Calculated properties

## methyl-terminated amorphous SiO$_{2}$ with residual OH (2.8 Si-CH$_{3}$ and 1.4 OH per nm²), a model of SiOCH, reaction [C4H12NSi]* + RuCpEt(CO)2 → [C4H12NSi]Ru(C5H5)Et(CO)* + CO (RuCpEt(CO)2 = dicarbonyl(cyclopentadienyl)(ethyl)ruthenium) at a full inhibitor layer of bis(dimethylamino)dimethylsilane (bound by SiMe2(NMe2)2 + H* → SiC4H12N* + C2H7N; 0.7 per nm²), in-plane cell area 1.45 nm²
rev-vdW-DF2//r2SCAN+rVV10 results
remark: not checked against measurements; from a constrained structure, not a true saddle; one patch of a glass that a learned potential made; the slab may have a lower form
transition-state energy (relative to the separated reactants): 1.90 eV
activation barrier (from the adsorbed state): 2.49 eV